Calculated properties

Formula, Case, Method, Remark, Result
(0001)-oriented wurtzite Al₀.₆₇Sc₀.₃₃N between shorted (110)-oriented molybdenum electrodes, "10 cation planes thick, ordered alloy with zigzag chains of the rarer cation, bcc Mo strained to fit the film, abrupt single-domain model, at the interface that the polarization points away from", r2SCAN+rVV10, not checked against measurements, number of contacts per unit area between film N and electrode Mo atoms 19.3 per nm²; shortest N(film)–Mo(electrode) distance 2.07 angstrom; interatomic distance averaged over N(film)···Mo(electrode) contacts 2.33 angstrom; number of contacts per unit area between film Al and electrode Mo atoms 13.3 per nm²; shortest Al(film)–Mo(electrode) distance 2.66 angstrom; interatomic distance averaged over Al(film)···Mo(electrode) contacts 2.92 angstrom
Ag segregated at the Σ9 (114)[11̄0] symmetric tilt grain boundary in bcc Mo, areal solute density 1/0.84 nm⁻², DFT-r2SCAN, this method missed its lab check, "impurity segregation energy from substitutional solution in bulk molybdenum, energetically most favourable site (negative if bound) -1.36 eV"
"Si(100)-(2×1), with one H on each dimer atom", "surface Si atom (bonded to 3 Si, and to Si of the adsorbate; level with the adsorbate-free surface's top heavy atom) beside the adsorbed product of the step Si-H* + SiPh(OMe)3 → Si-SiPh(OMe)2* + MeOH, coverage 0.85 per nm²", r2SCAN on r2SCAN+rVV10 geometries, the product may have lower forms, ground-state Bader charge of Si 0.07 e; atoms-in-molecules (AIM) charge on Si with the core vacancy present and its charge counted -1.50 e
gaseous GeH2(OMe), name: dihydrido(methoxo)germanium, ωB97M-V//ωB97X-D3(BJ), -, energy of the optimised cation relative to the vertically ionised molecule -1.07 eV; ΔE for anion relaxation from the neutral equilibrium structure -0.76 eV
Sn-alloyed BaTiO₃ perovskite with 7 Sn on the Ti sublattice per 8 formula units, "1 SQS cell, stress = 0", HSE06 on r2SCAN+rVV10 geometries, not checked against measurements, ΔEf w.r.t. 0.125 BaTiO₃ + 0.875 BaSnO₃ (both perovskite) 5.5 meV per formula unit
InGaZnO₄ quenched into the amorphous state at 3 K ps⁻¹, "Zn atom (bonded to 4 O; 3.88 Å from the defect) at interstitial H (charge +1; as a hydroxyl; nearest metals Ga at 2.3 Å, Zn at 2.4 Å, Zn at 2.5 Å, Ga at 2.6 Å and Zn at 3.2 Å)", HSE06 on r2SCAN geometries, such values missed their lab check; a learned potential made the glass, zinc-67 quadrupolar coupling C_Q 12.0 MHz
a-C:H network whose H atomic fraction is 36% (represented by C₉₆H₅₄), "one CO molecule, at the minimum-energy site of one simulation cell, centre 2.67 Å from the closest atom of the guest-free glass, closest contact O···H = 2.52 Å", r2SCAN on r2SCAN+rVV10 geometries, "not checked against measurements; the glass is a bond-switching model; for the intact gas, which may also react with the glass", "solution energy E_sol (gas-phase reference, negative = bound) -0.10 eV"
wurtzite aluminum nitride, "B_Al–Li_Al center, lowest-energy configuration for each charge state", DFT-HSE06, not checked against measurements, "V_rel (q = 0) -5.9 Å3; strain derivative of the formation energy in charge state 0 under tensile biaxial strain in the (001) plane 69 meV/%; strain sensitivity of the defect formation energy under [100] uniaxial tensile stress, signed minimum over orientations (q = 0) 8 meV/%; strain sensitivity of the defect formation energy under [100] uniaxial tensile stress, signed maximum over orientations (q = 0) 44 meV/%"
Co(PF₃)(ads) → Co(ads) + PF₃(ads) on Co(0001), -, harmonic transition-state theory on RPBE//rev-vdW-DF2, "no saddle, as the path falls straight to the products", "log10 of the reverse rate constant in s⁻¹ at 300 °C, per site at unit coverages 11.2"
sapphire (alumina), "point defect Hf_Al, lowest-energy configuration for each charge state", DFT-HSE06, not checked against measurements, "relaxation volume in charge state -1 with the Fermi level at the valence band maximum 17.0 Å3; trace of the relaxation volume tensor for q = -1, EF at the CBM 8.8 Å3; change in formation energy per unit tensile biaxial strain in the (001) plane for charge state -1 with the Fermi level at the valence band maximum -613 meV/%; slope of defect formation energy vs. tensile strain, uniaxial stress along [100], charge -1, Fermi level at the valence band edge -215 meV/%"
non-crystalline In-Zn oxide of metal composition In:Zn = 2:1, "In atom (neighbours O at 2.08, 2.10, 2.13, 2.18 and 2.23 Å; nearest metal In at 3.12 Å; 4.67 Å from the defect) at an O vacancy (charge +1; the missing O was bonded to 3 In; nearest metals In at 1.5 Å, In at 1.9 Å, In at 3.4 Å, Zn at 3.5 Å and In at 3.5 Å)", HSE06 on r2SCAN geometries, a learned potential made the glass; it may ionize in a larger cell; this form is never the stable one in HSE06, l = 0 component of the spin population in the atom's PAW augmentation sphere 0.004 electrons; p component of the local spin magnetization in the PAW sphere 0.002 electrons; l = 2 spin population in the atom's PAW augmentation sphere 0.000 electrons
MoBr₂* dissociation into MoBr* and Br* on the Si-terminated (112) surface of tetragonal MoSi₂ with 12.1 preadsorbed O atoms per nm², surface cell area 1.24 nm², rev-vdW-DF2, "this method puts whole depositions too far uphill; the surface itself rearranges; a bond is so stretched that an adsorbate may be little more than its pieces; the layer rearranges into a higher form than its reference, and a lower one may exist; the layer has a lower arrangement that the search missed; may include a further rebuilding of the surface; the products may have a lower form, or attract", "surface reaction energy ΔE, each adsorbate in its own cell 0.14 eV"